DFT results

| formula | case | theory | result |
|---|---|---|---|
| neutral B atom interacting with a neutral Fe atom in vacuum | lowest state identified, negative values mean the iron end is negative | scalar-relativistic r2SCAN | electric dipole moment μ(r = 0.1 Å) -0.97 D; electric dipole moment μ(r = 0.125 Å) -1.15 D; electric dipole moment μ(r = 0.15 Å) -1.22 D; electric dipole moment μ(r = 0.2 Å) -1.29 D; electric dipole moment μ(r = 0.25 Å) -1.50 D; electric dipole moment μ(r = 0.3 Å) -1.86 D |
| an isolated pair of neutral C and Hg atoms | lowest electronic state found, positive if the Hg end is positive | scalar-relativistic r2SCAN | electric dipole moment μ(r = 0.2 Å) 0.14 D; electric dipole moment μ(r = 0.25 Å) -0.14 D; electric dipole moment μ(r = 0.3 Å) -0.29 D; electric dipole moment μ(r = 0.35 Å) 0.04 D; electric dipole moment μ(r = 0.4 Å) 0.30 D; electric dipole moment μ(r = 0.45 Å) 0.43 D |